Computed values

Compound	Case	Functional	Remark	Thermochemical threshold energy at 0 K [eV]
gas-phase ion-pair dissociation e⁻ + IrFCl → IrCl⁺ + F⁻ + e⁻	-	r2SCAN-D4//ωB97X-D3(BJ)	not checked against measurements	10.64
gas-phase dissociative electron attachment e⁻ + Ru(allyl)2(CO) → Ru(allyl)2⁻ + CO	-	B2GP-PLYP-D3(BJ)//ωB97X-D3(BJ)	not checked against measurements	0.92
gas-phase ion-pair formation e⁻ + Cu(acac)(CO) → Cu(CO)⁺ + acac⁻ + e⁻	acac: acetylacetonato	PBE0-D3(BJ)//ωB97X-D3(BJ)	not checked against measurements	8.39
gas-phase dissociative ionization e⁻ + SiH3(vinyl) → SiH3⁺ + C2H3 + 2 e⁻	-	CCSD(T)//ωB97X-D3(BJ)	not checked against measurements	12.17
gas-phase negative ion formation via e⁻ + GeFBr → GeF⁻ + Br	-	PBE0-D3(BJ)//ωB97X-D3(BJ)	not checked against measurements	2.59
the gas-phase dissociative ionization e⁻ + Ru(acac)2 → Ru(acac)⁺ + acac + 2 e⁻	acac: acetylacetonato	PBE0-D3(BJ)//ωB97X-D3(BJ)	not checked against measurements	10.93
gas-phase negative ion formation via e⁻ + MoF$_5$(SH) → MoF$_4$(SH)⁻ + F	-	r2SCAN-D4//ωB97X-D3(BJ)	not checked against measurements	0.86
gas-phase dissociative ionization e⁻ + EtSH → CH2SH + CH3⁺ + 2 e⁻	parent molecule: ethanethiol	CCSD(T)//ωB97X-D3(BJ)	not checked against measurements	13.33